Calculated properties

a-HfO₂ (6.7 OH/nm²), trichloro(cyclopentadienyl)hafnium adsorbed on a full inhibitor layer of aniline (bound by aniline + OH* → C6H6N* + H2O; 4.2 per nm²), less one molecule per cell,, cell footprint 1.19 nm², gas pressure set to 10 Pa
functional: transition-state theory on ωB97M-V//r²SCAN+rVV10
remark: not checked against measurements; one patch of a glass that a learned potential made; with estimated vibrations
log10 of the equilibrium site occupancy (fraction of sites) by the intact molecule at 250 °C, neglecting reactions: -5.6

pristine W(110), reaction WF6 → WF5* + F* at a full inhibitor layer of aniline (bound by aniline → C6H6N* + ½ H2; 2.7 per nm²), cell footprint 1.48 nm², gas pressure set to 10 Pa
functional: transition-state theory on rev-vdW-DF2//r²SCAN+rVV10
remark: not checked against measurements; from a constrained structure, not a true saddle; the adsorbed precursor is ionized, so this holds only at about one per cell; the inhibitors move aside, over an unknown barrier; the product can fall back, so it assumes a further step that takes 1 s; the top may be a constrained point on the way into the layer; with estimated vibrations
lg(r_net / s⁻¹) per site, competing pathways excluded, T = 250 °C: -6.8
lg(r_net / s⁻¹) per site, competing pathways excluded, T = 400 °C: -8.2
lg(r_net / s⁻¹) per site, competing pathways excluded, T = 550 °C: -9.0

Cl-terminated α-cristobalite SiO₂(101) (4.9 Cl/nm²), reaction Cl* + HfCp(NMe2)3 → NMe2* + Hf(C5H5)Cl(NMe2)2 (HfCp(NMe2)3 = (cyclopentadienyl)tris(dimethylamido)hafnium), 1.63 nm² supercell
functional: r²SCAN+rVV10
remark: this method missed its lab check on barriers; a lower path may exist
ΔE‡ (from the adsorbed state): 0.87 eV
ΔETS (vs. separated reactants): 0.25 eV

TiN (100), bare, RuO4 adsorbed on a full inhibitor layer of hexanethiol (bound by HexSH → C6H13S* + ½ H2; 5.6 per nm²), 1.78 nm² supercell
functional: transition-state theory on optB88-vdW//r²SCAN+rVV10
remark: not checked against measurements; with estimated vibrations
Arrhenius E_des for intact molecular desorption at 250 °C: 0.48 eV
log10 k_des (k_des in s⁻¹) for desorption of the intact molecule at 150 °C: 9.7
log10 k_des (k_des in s⁻¹) for desorption of the intact molecule at 250 °C: 10.8
log10 k_des (k_des in s⁻¹) for desorption of the intact molecule at 350 °C: 11.5